Compound; Symmetry; System; Theory; Remark; Result
LuAc2ScO6; P21/m, No. 11; -; DFT-HSE06; -; net magnetic moment 0.0 μB/atom
MgMnV4O6; P3m1, No. 156; -; r2SCAN+U; -; net magnetic moment 0.0 μB/atom
TmPd2Sb; Fm-3m, No. 225; compare: mixture; DFT-PBEsol; 4f levels left out; "volume in PBEsol 18.44 Å³ per atom; formation energy in PBEsol -0.892 eV per atom"
body-centered cubic As; -; -; DFT-PBE; -; net magnetic moment 0.0 μB/atom
BaRh2B2C; I4/mmm; -; DFT-PBE; -; bulk modulus 149 GPa
Rb2ThBr6; P-3m1; -; r2SCAN+rVV10; -; formation energy -2.0 eV/atom
CsCr3S5; C2/m; -; DFT-PBE; -; net magnetic moment 0.0 μB/atom
Mn2AsCl; P4mm, No. 99; -; r2SCAN+U+rVV10; -; density 4.25 g/cm³
LaRu2As2; I4/mmm; -; BEEF-vdW; -; net magnetic moment 0.0 μB/atom
CsMn4As3; P4/mmm, No. 123; -; r2SCAN+rVV10; -; formation energy -0.6 eV/atom
Ba3Pb4Te5Se2; R3m, No. 160; -; DFT-HSE06; -; computed band gap 1.4 eV
(POCl3)(Cl2); R3m; -; r2SCAN+D4; -; "density 2.01 g/cm³; energy above competing phases 18 meV/atom"
LaBC5; C2221; -; DFT-r2SCAN; -; formation energy -0.3 eV/atom
RbPF6; R-3, No. 148; -; DFT-PBE; -; volume 17 Å³/atom
KLaTc2O6; R32, No. 155; -; DFT-r2SCAN; -; "largest atomic moment 1.45 μB; magnetisation 0.00 T; lead of parallel spins over the best other order -365 meV per magnetic atom"
VW2Os; P42/mmc, No. 131; -; DFT-r2SCAN; -; volume 15 Å³/atom